{"formula": "chalcopyrite AlAgS2", "xc": "GGA-PBEsol", "second-order elastic constant C44 [GPa]": 25.64, "Γ-point frequency of the computational cell's topmost phonon branch [cm⁻¹]": 435.4, "ν_VRH": 0.370, "longitudinal sound speed in the polycrystalline material [km s⁻¹]": 5.073, "polycrystalline shear wave velocity [km s⁻¹]": 2.301, "Debye characteristic temperature from elastic data [K]": 281.4}
{"formula": "Pt8B3C", "sg": "P4/mmm", "xc": "GGA-PBEsol", "softest optical mode frequency at q = 0 (negative if unstable) [cm⁻¹]": -174.2}
{"formula": "AlZnCa", "sg": "P4/nmm", "xc": "HSE", "remark": "doubtful: it includes the strain energy of another functional's geometry", "formation energy from the elements [eV per atom]": -0.2}
{"formula": "ordered PbHf0.5Zr0.5O3", "sg": "Imm2", "xc": "GGA-PBEsol", "directional harmonic mean hole mass ⟨1/mh*⟩⁻¹ [m_0]": 1.275}
{"formula": "Ga2AlB2N5", "sg": "R3m", "xc": "r2SCAN+rVV10+SOC", "directional harmonic mean hole mass ⟨1/mh*⟩⁻¹ [m_0]": 0.607}
{"formula": "Co4RhV", "sg": "F-43m", "xc": "MACE-MPA-0 (machine-learned potential)", "bulk elastic modulus [GPa]": 226}
{"formula": "BaGe2", "sg": "P-3m1", "xc": "HISS", "calculated energy gap [eV]": 0.0, "measured": "BaGe2 (orthorhombic, Pnma): band gap 1.0 eV"}
{"formula": "CuAgGeSeTe2", "sg": "P21", "xc": "r²SCAN", "Γ-point frequency of the computational cell's topmost phonon branch [cm⁻¹]": 232.0, "ΔE_mix vs. Cmc21 Ag2GeSeTe2 and Cmc21 Cu2GeSeTe2 [meV/atom]": -0.577}
{"formula": "MgCsBr3", "sg": "P6_3/mmc", "case": "on the lattice of CsMgCl3", "xc": "DD-r2SCANH", "calculated energy gap [eV]": 7.1}
{"formula": "MgPbSeTe", "sg": "R3m", "xc": "SCAN", "remark": "doubtful: it includes the strain energy of another functional's geometry", "formation energy from the elements [eV per atom]": -0.8}
{"formula": "MoSi3C4", "sg": "Cm", "xc": "MACE-MPA-0 (machine-learned potential)", "cell volume per atom [Å³ per atom]": 11}
{"formula": "Cd3ZnTe4", "sg": "I-42m", "xc": "Stillinger-Weber (force field)", "cell volume per atom [Å³ per atom]": 33}
{"formula": "PtSnTiS6", "sg": "R3", "case": "-1.2% biaxial strain in the (0001) plane", "xc": "rVV10", "softest optical mode frequency at q = 0 (negative if unstable) [cm⁻¹]": -37.38}
{"formula": "LiBC4As4", "sg": "P-43m", "xc": "r2SCAN+D3(BJ)-ATM", "softest optical mode frequency at q = 0 (negative if unstable) [cm⁻¹]": -25.41, "relative permittivity εr (electronic contribution, averaged over directions)": 3.322, "directionally averaged long-wavelength refractive index": 1.823, "birefringence Δn (ne − no)": 0.000}
{"formula": "SnGe6C", "sg": "P3m1", "case": "+2.25% uniaxial strain along [0001]", "xc": "LDA", "cell volume per atom [Å³ per atom]": 21}
{"formula": "ZnAu3", "sg": "I4/mmm", "xc": "GGA-PBEsol", "remark": "doubtful: the cell is unstable against strain in DFT", "second-order elastic constant C11 [GPa]": 154.1, "second-order elastic constant C12 [GPa]": 180.8, "second-order elastic constant C13 [GPa]": 145.7, "second-order elastic constant C33 [GPa]": 178.9, "second-order elastic constant C44 [GPa]": 25.84}